{"compound": "nitrogen substituting for oxygen in amorphous indium zinc oxide with In:Zn = 1:2", "system": "at a host O position coordinated by Zn (1.94 Å), In (2.17 Å), In (2.17 Å), Zn (2.32 Å) before substitution, with the Fermi level at the conduction band bottom and ½N2, ½O2 as references", "method": "HSE06", "remark": "a learned potential made the glass; not checked against measurements, and a related check on crystals missed; a single hole may be bound too weakly; one site in one model", "E_form, charge state 0 [eV]": 4.68}
{"compound": "atomic H adsorbed on Ir(211) precovered with 1.6 acac per nm²", "system": "1.82 nm² cell, acac: acetylacetonate", "method": "rev-vdW-DF2", "remark": "this method missed its lab check on clean surfaces; the layer has a lower arrangement that the search missed; the search may have missed a lower arrangement of the layer", "formation energy relative to H2(g) [eV]": -0.74}
{"compound": "extra H atom at an interstitial site near the amorphous La2O3/amorphous SiO2 interface", "system": "site in a-La2O3 at 1.8 Å from interface no. 2, bound to 1 O in the +1 state and to 3 La in the -1 state, Fermi energy at the a-La2O3 valence band edge, vs. H2 molecules", "method": "HSE06", "remark": "one site in one model; includes a wider rearrangement of the stack; not converged with the cell's size; not checked against measurements", "E_form(q = +1) [eV]": -2.95}
{"compound": "N(CH3)2-precovered (3.9 nm⁻²), Si-terminated NbSi2(10-12) with adsorbed SiH2CH3", "system": "supercell area of 1.53 nm²", "method": "r²SCAN+rVV10//rev-vdW-DF2", "remark": "the same calculation in rev-vdW-DF2 missed its lab check on clean surfaces; the surface itself rearranges", "formation energy (gas-phase references: CH4, SiH4, H2) [eV]": -0.44, "change in adsorption energy relative to the clean surface (positive = weaker binding) [eV]": 0.44}
{"compound": "interstitial H near the interface of orthorhombic Hf0.5Zr0.5O2(100) on amorphous Al2O3", "system": "1.4 Å into the orthorhombic Hf0.5Zr0.5O2 from interface 1, bonded to 1 O + 1 Zr at charge +1, bonded to 2 Hf + 1 Zr at charge -2, Fermi level at the VBM of orthorhombic Hf0.5Zr0.5O2, against H2 molecules", "method": "HSE06", "remark": "one site in one model; the H stays a proton, with its electrons on the stack's own atoms; not checked against measurements", "E_form(q = 0) [eV]": 2.38}
{"compound": "NH2 adsorbed on Ru(0001) already carrying 5.9 CH3 adsorbates per square nanometre", "system": "supercell area of 1.02 nm²", "method": "RPBE//rev-vdW-DF2", "remark": "the same calculation in rev-vdW-DF2 missed its lab check on clean surfaces", "ΔEf [NH3(g)/H2(g) reference] [eV]": -0.01, "change in adsorption energy relative to the clean surface (positive = weaker binding) [eV]": 0.17}
{"compound": "oxygen vacancy in amorphous indium–silicon oxide (In:Si atomic ratio 14:1)", "system": "averaged across sites, EF at the CBM, relative to half the O2 energy", "method": "r2SCAN", "remark": "a learned potential made the glass; not checked against measurements", "E_form, charge state +2 [eV]": 1.87}
{"compound": "interstitial H2O (molecular or as 2 OH) in low-density amorphous InGaZnO4 (ρ = 5.53 g/cm³)", "system": "at a site beside a void where it rests at charge 0 as two hydroxyls, with O bonded to Zn at 1.96 Å, Zn at 2.00 Å, Zn at 2.02 Å, and O bonded to Zn at 2.00 Å, In at 2.11 Å, Fermi level at the conduction band minimum, against water vapour", "method": "DD-PBE0", "remark": "a learned potential made the glass; not checked against measurements, and a related check on crystals missed; without dispersion; one site in one model; includes a lasting rearrangement of the glass", "E_form, charge state 0 [eV]": -1.78}
{"compound": "near-interface Ge vacancy in SiO2/Ge(001)", "system": "0.8 Å into the Ge from interface 1, at a site bonded to 2 Ge + 2 O, Fermi level at the VBM of Ge, against Ge", "method": "HSE06", "remark": "one site in one model; a nearby site is lower; a lower state of another sort isn't counted; includes a wider rearrangement of the stack; not converged with the cell's size; not checked against measurements", "E_form(q = -2) [eV]": 3.27}
{"compound": "gallium vacancy near the interface of Al2SiO5 with the (0001) surface of GaN", "system": "6.1 Å into GaN from interface 1, Ga-face (0001) GaN against Al2SiO5, site bonded to 4 N, EF at the GaN VBM, μ_Ga from α-Ga", "method": "HSE06", "remark": "one site in one model; the defect moves or rebonds away from this site; a hybrid's energy for a metal is a doubtful reference; not checked against measurements", "E_form(q = +2) [eV]": 5.43}
{"compound": "V_Ge near the SiO2/Si0.25Ge0.75(001) interface (Si0.25Ge0.75 strain-relaxed)", "system": "depth 9.0 Å into Si0.25Ge0.75 measured from interface 2, site with 3 Ge and 1 Si bonding partners, Fermi energy at the Si0.25Ge0.75 VBM, μ_Ge referenced to Ge", "method": "r2SCAN", "remark": "one site in one model; not converged with the cell's size; not checked against measurements", "E_form(q = +1) [eV]": 3.68, "E_form(q = -2) [eV]": 3.57, "E_form(q = -3) [eV]": 4.23}
{"compound": "AlH(CH3) on Al/Ir-terminated IrAl(110) with 9.8 preadsorbed F atoms/nm²", "system": "supercell area of 1.02 nm²", "method": "r²SCAN+rVV10//rev-vdW-DF2", "remark": "the same calculation in rev-vdW-DF2 missed its lab check on clean surfaces; the surface itself rearranges; the layer rearranges into a higher form than its reference, and a lower one may exist; the layer has a lower arrangement that the search missed; the search may have missed a lower arrangement of the layer; may include a further rebuilding of the surface", "formation energy with respect to solid Al and gas-phase CH4 [eV]": -3.57}
{"compound": "interstitial H near the Al2O3–InP(001) interface (In-terminated InP)", "system": "1.7 Å into the InP from interface 2, the lower cation-terminated (001) face of InP against Al2O3, bonded to 1 P at charge +1, bonded to 1 P at charge -1, Fermi level at the VBM of InP, against H2 molecules", "method": "r2SCAN", "remark": "one site in one model; its depth differs with its charge; not checked against measurements", "E_form(q = -1) [eV]": 1.95}
{"compound": "hafnium substituting for indium near the interface of amorphous HfO2 on amorphous In2O3", "system": "3.0 Å into the amorphous In2O3 from interface 1, at a site bonded to 6 O, Fermi level at the VBM of amorphous In2O3, against hcp Hf and tetragonal In", "method": "HSE06", "remark": "one site in one model; a hybrid's energy for a metal is a doubtful reference; not checked against measurements", "E_form(q = +2) [eV]": -9.06, "E_form(q = +1) [eV]": -8.55}
{"compound": "Cu(P(CH3)3) adsorbed on Al/Cu-terminated η2-CuAl(001) (axes b < c < a)", "method": "r²SCAN+rVV10//rev-vdW-DF2", "remark": "the same calculation in rev-vdW-DF2 missed its lab check", "E_f (vs. Cu(s), CH4(g), PH3(g), H2(g)) [eV]": 0.32}
{"compound": "interstitial O near the interface of Al2O3 on GaN(0001)", "system": "0.0 Å into the GaN from interface 2, the N face, (000-1), of GaN against Al2O3, bonded to 3 Ga at charge +2, bonded to 3 Al at charge -2, Fermi level at the VBM of GaN, against O2 molecules", "method": "HSE06", "remark": "one site in one model; not converged with the cell's size; not checked against measurements", "E_form(q = -1) [eV]": 3.17}
{"compound": "an interstitial O2 molecule in amorphous Ga-Zn oxide (Ga:Zn = 5:1)", "system": "at a site beside a void where it rests at charge 0 as a triplet O2 molecule, with O bonded to no metal, and O bonded to no metal, Fermi level at the conduction band minimum, against O2 gas", "method": "r2SCAN", "remark": "a learned potential made the glass; not checked against measurements, and a related check on crystals missed; without dispersion; one site in one model", "E_form, charge state 0 [eV]": 0.66, "E_form, charge state -1 [eV]": 0.07}
{"compound": "SiBrCH3(ads) on the mixed Si–Ti termination of C54-TiSi2(131) (unit cell edges a < b < c)", "method": "r²SCAN+rVV10//rev-vdW-DF2", "remark": "the same calculation in rev-vdW-DF2 missed its lab check; some starts fell apart, so it may be short-lived", "formation energy referenced to gas-phase CH4, SiH4, HBr and H2 [eV]": -1.89}
{"compound": "Al(N(CH3)2)2 adsorbed on Al-terminated Ni2Al3(10-11)", "method": "optB88-vdW//rev-vdW-DF2", "remark": "the same calculation in rev-vdW-DF2 missed its lab check", "E_f (vs. Al(s), CH4(g), NH3(g), H2(g)) [eV]": 0.96}
{"compound": "Hf(NH2)CpCl2 adsorbed on Hf/N-terminated HfN(100)", "method": "r²SCAN+rVV10//rev-vdW-DF2", "remark": "the same calculation in rev-vdW-DF2 missed its lab check", "energy of formation from Hf(s), CH4(g), HCl(g), NH3(g) and H2(g) [eV]": -2.55}
{"compound": "SiBr3 adsorbed on Si-terminated Mo5Si3(110)", "method": "r²SCAN+rVV10//rev-vdW-DF2", "remark": "the same calculation in rev-vdW-DF2 missed its lab check", "formation energy (gas-phase references: HBr, SiH4, H2) [eV]": -3.56}
{"compound": "interstitial H near the Ge(001)/Al2O3 interface", "system": "0.5 Å into the amorphous Al2O3 from interface 2, the lower (001) face of Ge against Al2O3, bonded to 1 O at charge +1, bonded to 1 O at charge -1, Fermi level at the VBM of Ge, against H2 molecules", "method": "HISS", "remark": "one site in one model; not checked against measurements", "E_form(q = +1) [eV]": -0.99, "E_form(q = 0) [eV]": 1.06}
{"compound": "Al(CH3)2Cp adsorbed on Al-terminated D023-ZrAl3(110)", "method": "optB88-vdW//rev-vdW-DF2", "remark": "the same calculation in rev-vdW-DF2 missed its lab check; some starts fell apart, so it may be short-lived", "formation energy (against Al(CH3)2Cp(g)) [eV]": -1.38, "E_form (ref. Al(s), CH4(g), H2(g)) [eV]": 5.47}
{"compound": "nitrogen substituting for oxygen near the interface of amorphous SiO2 on amorphous InGaZnO4", "system": "0.3 Å into the amorphous SiO2 from interface 1, at a site bonded to 1 In + 1 Si + 1 Zn, Fermi level at the VBM of amorphous InGaZnO4, against N2 molecules and O2 molecules", "method": "HSE06", "remark": "one site in one model; includes a wider rearrangement of the stack; not checked against measurements", "E_form(q = +1) [eV]": 2.79}
{"compound": "interstitial O near the Si(111)/SiO2 interface", "system": "0.4 Å into the Si from interface 2, bonded to 2 Si at charge 0, Fermi level at the VBM of Si, against O2 molecules", "method": "r2SCAN", "remark": "one site in one model; not checked against measurements", "E_form(q = 0) [eV]": -3.71}
{"compound": "HCO* on Rh(211) at an acac precoverage of 1.7 nm⁻²", "system": "1.78 nm² cell, acac: acetylacetonate", "method": "r²SCAN+rVV10//rev-vdW-DF2", "remark": "the same calculation in rev-vdW-DF2 missed its lab check on clean surfaces; the slab's lower magnetic state isn't used", "formation energy (gas-phase references: CH4, H2O, H2) [eV]": 1.09}
{"compound": "interstitial H near the interface of Si2N2O on Si(001)", "system": "0.5 Å into the Si from interface 1, bonded to 1 Si at charge +1, bonded to 1 Si at charge -1, Fermi level at the VBM of Si, against H2 molecules", "method": "r2SCAN", "remark": "one site in one model; not converged with the cell's size; not checked against measurements", "E_form(q = -1) [eV]": 1.15}
{"compound": "SiF3 adsorbed on Si-terminated IrSi(011) (axes b < a < c) precovered with 5.1 Cl per nm²", "system": "supercell area of 1.57 nm²", "method": "rev-vdW-DF2", "remark": "this method missed its lab check on clean surfaces", "formation energy (gas-phase references: HF, SiH4, H2) [eV]": -4.48, "change in adsorption energy relative to the clean surface (positive = weaker binding) [eV]": 0.60}
{"compound": "MoO(acac)2(OH) adsorbed on Mo(111)", "system": "acac: acetylacetonate", "method": "RPBE//rev-vdW-DF2", "remark": "the same calculation in rev-vdW-DF2 missed its lab check; close to its periodic image, so may depend on the cell's size", "E_f (vs. Mo(s), CH4(g), H2O(g), H2(g)) [eV]": 8.52}
{"compound": "TaF on Si-precovered (15.7 nm⁻²), Si-terminated TaSi2(10-12)", "system": "supercell area of 1.53 nm²", "method": "rev-vdW-DF2", "remark": "this method missed its lab check on clean surfaces; the layer has a lower arrangement that the search missed; the layer is metastable", "E_form (ref. Ta(s), HF(g), H2(g)) [eV]": -2.17}
{"compound": "interstitial H near the Al2O3–GaAs(001) interface (As-terminated GaAs)", "system": "2.4 Å into the GaAs from interface 2, the lower As-terminated (001) face of GaAs against Al2O3, bonded to 1 As at charge +1, bonded to 1 Ga at charge -1, Fermi level at the VBM of GaAs, against H2 molecules", "method": "HSE06", "remark": "one site in one model; its depth differs with its charge; not checked against measurements", "E_form(q = +1) [eV]": -0.24, "E_form(q = -1) [eV]": 1.92}
{"compound": "oxygen vacancy (V_O) close to the interface between amorphous La2O3 and amorphous HfO2", "system": "interface 1, depth 1.3 Å into a-HfO2, CN(Hf) = 3, CN(La) = 1, Fermi energy at the a-La2O3 VBM, molecular O2 as reference", "method": "HISS", "remark": "one site in one model; a nearby site is lower; a lower state of another sort isn't counted; includes a wider rearrangement of the stack; not checked against measurements", "E_form(q = +1) [eV]": 2.87}